Simulation summary

We ran r²SCAN+rVV10 on K2ZrF6 (P-62m) and found that its ΔE<sub>f</sub> is -3.71 eV per atom.

When intermetallic WRe<sub>2</sub>Al (Fm-3m) is calculated with r²SCAN, the crystal density is 16.41 g/cm³, the energy above the lowest-energy combination of other phases is 46 meV per atom, the E<sub>coh</sub> is 6.84 eV per atom and the density of states at the Fermi level is 0.46 per eV per atom.

We ran linear response in r²SCAN on intermetallic ThPb<sub>3</sub> (Pm-3m) and found that its electron-phonon coupling constant is 0.97.

When the zirconium indium hydride Zr<sub>3</sub>InH (Pm-3m) is calculated with linear response in PBEsol, the electron-phonon coupling constant is 0.60.

When the lithium mercury phosphide Li<sub>4</sub>HgP<sub>2</sub> (Pmn2<sub>1</sub>) is calculated with r²SCAN, the crystal density is 4.42 g/cm³, the energy above the lowest-energy combination of other phases is 28 meV per atom and the E<sub>coh</sub> is 2.54 eV per atom.

We ran r²SCAN+rVV10 on Cd2 O6 Te1 Zn1 (P-1) and found that its electron density-of-states effective mass is 0.25 m_e, its effective electron mass m<sub>n</sub>* in the direction of lowest mass is 0.25 m_e, its effective electron mass m<sub>n</sub>* in the direction of largest mass is 0.26 m_e, its interband spacing to the next-higher band at the electron band edge is 3.14 eV, its valence-band DOS effective mass is 5.28 m_e and its lowest hole effective mass in any crystal direction is 1.20 m_e.

We ran Boltzmann equation in r²SCAN on As3 Li1 Si6 (Cmc2<sub>1</sub>) (temperature: 300, grain: 50) and found that its average lattice thermal conductivity at 300 K from the Boltzmann transport equation with r2SCAN is 13.04 W/m·K, its 300 K lattice thermal conductivity (LTC) in the lowest-κ direction from r2SCAN Boltzmann transport calculations is 11.19 W/m·K, its max/min LTC anisotropy at 300 K (DFT-r2SCAN + BTE) is 1.32, its ⟨Γ/ω⟩ (phonon BTE, r2SCAN, 300 K) is 0.5 %, its ratio of coherence conductivity κ<sub>c</sub> to total lattice thermal conductivity κ<sub>L</sub> at 300 K (BTE with the r2SCAN functional) is 1 % and its κ<sub>L</sub> (r2SCAN, T = 300 K, grain size 50 nm) is 4.3 W/m·K.

We ran r²SCAN on RbGeH3 (R3m) and found that its crystal density is 2.93 g/cm³, its energy above the lowest-energy combination of other phases is 36 meV per atom and its E<sub>coh</sub> is 2.48 eV per atom.

We ran r²SCAN on As1 F6 Sb1 (Fdd2) and found that its static dielectric constant κ is 5.9.

When the lithium strontium antimonide LiSrSb (Pnma) is calculated with HSE, the theoretical E<sub>g</sub> is 1.20 eV.

We ran r²SCAN+rVV10 on the scandium rhodium telluride Sc<sub>6</sub>RhTe<sub>2</sub> (P-62m) and found that its solar absorptance α<sub>s</sub> (flat surface) is 47 %, its plasmonic figure of merit −ε′/ε″ at 633 nm is 0.16, its R at 633 nm is 52 %, its visible light transmittance of a film 200 nm thick is 0.0 % and its ΔR between polarizations at 633 nm is 6 points.

When ThAuSn (P63mc) is calculated with r²SCAN, the ΔE<sub>f</sub> is -0.68 eV per atom.